{"formula": "MnNiO2", "sg": "P4/mmm", "case": "(110) surface, 6.5 Å film", "xc": "DFT-PBE", "remark": "not the ground state; doubtful", "magnetic moment [μ_B/atom]": 1.55}
{"formula": "wurtzite ZnSe", "measured": "a = 4, c = 6.54 Å (hexagonal), density = 5.266 g/cm³ (wurtzite)", "xc": "DFT-r2SCAN", "unit cell dimension a [Å]": 3.999, "cell length c [Å]": 6.571, "density [g cm⁻³]": 5.267, "mean nearest-neighbour distance [Å]": 2.453, "closest atom–atom distance [Å]": 2.453}
{"formula": "NiAg2Cu2Al5", "sg": "Cm", "xc": "DFT-PBE", "D(E) averaged from about 0.2 eV below to about 0.2 eV above EF [states/eV per atom]": 0.243}
{"formula": "Ga₃NAs₂", "sg": "Imm2", "xc": "PET-MAD-S 1.6 (machine-learned potential)", "average volume per atom [Å^3/atom]": 18.3}
{"formula": "ScSbSe₂Te", "sg": "R3m", "xc": "PBE+D3(BJ)", "arithmetic mean of the Voigt and Reuss shear moduli [GPa]": 27.31, "Young's modulus (Voigt–Reuss–Hill average) [GPa]": 67.70, "single-crystal elastic constant C11 [GPa]": 89.08, "single-crystal elastic constant C12 [GPa]": 24.20, "single-crystal elastic constant C13 [GPa]": 24.41}
{"formula": "tungsten sulfide WS₂", "sg": "P6₃/mmc", "measured": "a = 3.154, c = 12.362 Å (tungstenite)", "xc": "PBE+D3(BJ)", "unit cell dimension a [Å]": 3.154, "cell length c [Å]": 12.14}
{"formula": "indium aluminum antimonide InAl₄Sb₅", "sg": "R3m", "case": "(11-20) surface, 4.5 Å thick", "xc": "revPBE", "calculated lowest direct band-gap energy E_dir [eV]": 1.568}
{"formula": "Al₃NPSb", "sg": "Cm", "case": "(010) surface, 3.6 Å thick", "xc": "DFT-r2SCAN", "CBM depth below vacuum [eV]": 3.63}